Within PBEsol, the (110) cubic SmTl surface (Pm-3m, No. 221) (slab thickness = 8.2 Å) is found to have a total magnetic moment per atom of 3.0 μB/atom.

Zr3Ti3CoS2 (P-62m) was studied in r2SCAN, where its single-crystal elastic constant C33 equals 244.7 GPa, its single-crystal elastic constant C44 equals 103.3 GPa, its Poisson's ratio (Voigt–Reuss–Hill average) equals 0.262, its isotropic aggregate VP equals 6.504 km/s, its S-wave velocity of the polycrystalline material equals 3.692 km/s and its Debye temperature ΘD from the average sound velocity equals 483.0 K.

Ba_La in orthorhombic La2ScIr4Ga3 (C222, No. 21) (site fraction 1/6) was studied in vdW-DF (remark: doubtful: it includes the strain energy of another functional's geometry), where its substitutional energy equals 0.9 eV.

Within r2SCAN+SOC, Ge substituting for Si in Y2PtSi3 (P6/mmm) (1 in 12) is found to have a DOS near EF (about ±0.4 eV) of 0.302 states/eV per atom.

the (010) monoclinic Ge2Si5C surface (Cm, No. 8) (slab thickness = 3.7 Å) was studied in PBEsol, where its ionisation energy equals 4.8 eV.

the (010) monoclinic TaV2N surface (C2/m, No. 12) (slab thickness = 8.7 Å) was studied in r2SCAN, where its DOS near EF (about ±0.2 eV) equals 0.662 states/eV per atom.

C_Ge (next to 4 Si) in tetragonal SnSiGe2 (P-4m2, No. 115) (site fraction 1/16) was studied in r2SCAN, where its length of lattice vector a equals 4.071 Å, its c equals 11.49 Å, its average nearest-neighbor distance at the 4-coordinate dopant site equals 2.038 Å and its per-atom volume change ΔV/V0 equals -4.012 %.

Within PBEsol, Ru_Sn in L12 Pt3Sn (site fraction 1/8) (remark: doubtful) is found to have a M_tot per cell of 4.37 μB.

the (10-10) hexagonal RhIn2 surface (P-62m, No. 189) (slab thickness = 12.8 Å) was studied in HISS, where its calculated band-gap energy equals 0.0 eV.

The (11-20) surface of MgCdSe2 (R-3m) (7.9 Å film) was studied in LAK (remark: doubtful: it includes the strain energy of another functional's geometry), where its specific surface energy equals 0.5 J/m².

Within r2SCAN+SOC, the (11-20) surface of Sr2PdZn (R3m) (6.6 Å film) is found to have a DOS near EF (about ±0.2 eV) of 0.598 states/eV per atom.

A 2D sheet of monoclinic TaW2S3Se3 (Cm, No. 8) (3 ML) was studied in r2SCAN+D3(BJ), where its DOS near EF (about ±0.2 eV) equals 0.314 states/eV per atom.

the (100) orthorhombic La3As2S surface (Immm, No. 71) (slab thickness = 8.5 Å) was studied in r2SCAN+SOC, where its DOS near EF (about ±0.2 eV) equals 0.500 states/eV per atom.

The (001) surface of Sc2As (P4/nmm) (7.4 Å film) was studied in HSE06 (remark: doubtful: it includes the strain energy of another functional's geometry), where its specific surface energy equals 1.2 J/m².

Within LDA, the (11-20) trigonal BeZn2SeTe2 surface (P3m1, No. 156) (slab thickness = 4.1 Å) is found to have a calculated band-gap energy of 2.8 eV.

orthorhombic LaPtAl (Pnma, No. 62) was studied in MS-PBEl, where its DOS near EF (about ±0.4 eV) equals 0.544 states/eV per atom.